First-principles data

At the r2SCAN+U level, cobalt(II) oxide (CoO) (space group R-3m) (at 300 K) shows a Λ_median of heat-carrying phonons of 24 nm, a median speed of heat-carrying phonons of 3.4 km s⁻¹ and a κ-weighted median phonon relaxation time of 6.8 ps.
According to r2SCAN+U and HSE06, CaFe2Si4O12 (space group C2) has an elastic constant C11 of 208 GPa, an elastic constant C12 of 77.7 GPa, an elastic constant C13 of 62.7 GPa, an elastic constant C22 of 191 GPa, an elastic constant C23 of 75.2 GPa and an elastic constant C33 of 272 GPa.